First-principles data

Crystal & Space group & Case & Theory & DOS within ~0.4 eV of EF [states/eV per atom] \\
\hline
HfWSi & Pnma & Bi substituting for Si, 1 in 8 & SOGGA & 0.463 \\
Mg₂LaPd & Cmcm & substitutional Pb on the Mg site (Pb_Mg), 1 out of 12 & sX-LDA & 0.500 \\
ScPd5S & P4/mmm & neutral Sc interstitial, 28-atom cell & HSE12 & 0.218 \\
Hf3Zr3MnSn2 & P-62m & As substituting for Sn, 25% As & HSE12s & 0.727 \\
NbMo₁₅ & Pm3̄m & neutral Nb on the Mo site (Nb_Mo) (site 1 of 4), 32-atom host supercell & r2SCAN meta-GGA & 0.532 \\
Nb₄B₂SnAs & P6̄m2 & - & HSEsol & 0.275 \\
Ti6Ni7Al16 & Fm-3m & neutral Ti vacancy, 29-atom cell & HSE12 & 0.285 \\
Pt2SnSb3 & Pm & neutral Pt vacancy (next to 4 Sb and 2 Sn), 24-atom cell & DFT-LDA & 0.375 \\